Task: estimate the r2SCAN result for tetragonal LaSbO₄ (I4₁/a).
Answer: formation energy -2.53 eV/atom

Q: What does optB86b-vdW give for orthorhombic V₅Ir (Cmmm)?
A: The formation energy is -0.31 eV/atom.

Q: What does optB88-vdW give for rhombohedral Ta₂W₄Ru (R-3m) (remark: doubtful: it includes the strain energy of another functional's geometry)?
A: The formation energy is -0.09 eV/atom.

Q: What does r²SCAN+SOC give for tetragonal SrCa₂Cd (P4mm)?
A: The formation energy is -0.18 eV/atom.

Task: estimate the PBEsol result for orthorhombic Pb₃HgSTe₃ (Amm2).
Answer: formation energy -0.31 eV/atom

Q: What does LDA give for orthorhombic In₂PSb (Pmn2₁) (remark: doubtful: it includes the strain energy of another functional's geometry)?
A: The formation energy is -0.10 eV/atom.

Q: What does HSE06+D3(BJ) give for Bi3SbSe2Te4 (Pm)?
A: The formation energy is -0.30 eV/atom.

Q: What does r²SCAN+SOC give for tetragonal IrCuZnAl (I-4m2)?
A: The formation energy is -0.42 eV/atom.

Task: estimate the HSE06 result for orthorhombic Ag₂PdPt₅ (Amm2).
Answer: formation energy 0.02 eV/atom

Task: estimate the PBEsol result for HfZr2N3 (P-6m2).
Answer: formation energy -1.88 eV/atom

Q: What does HSE06 give for hexagonal NbRu₅ (P-62m)?
A: The formation energy is -0.11 eV/atom.

Q: What does PET-OMAD-S (machine-learned potential) give for cubic LiTiCu₄ (F-43m)?
A: The formation energy is -0.01 eV/atom.